Computed values

DFT (PBE) run on TaAl12 (space group Im-3), (001)-oriented surface, thickness t = 3.8 Å finished: electronic DOS in a window of about ±0.2 eV centered on the Fermi energy = 0.727 states/eV per atom
DFT (PBE) run on NbW3 (space group Cmmm), (010) surface, 9.0 Å film (remark: doubtful) finished: electronic DOS in a window of about ±0.2 eV centered on the Fermi energy = 0.662 states/eV per atom
BLYP run on MgAg (space group R-3m), (11-20)-oriented surface, thickness t = 6.0 Å finished: electronic DOS in a window of about ±0.2 eV centered on the Fermi energy = 0.387 states/eV per atom
DFT (r2SCAN) run on bct In finished: electronic DOS in a window of about ±0.2 eV centered on the Fermi energy = 0.432 states/eV per atom, Fermi velocity averaged over the Fermi surface = 15.41 10⁵ m/s